We ran PBE+D3(BJ) on elemental selenium (#221) and found that its electronic density of states near the Fermi level (within about 0.2 eV) is 0.478 states/eV per atom, its Fermi-surface average of vF is 16.36 10⁵ m/s and its energy relative to the P3221 phase is 100.5 meV/atom.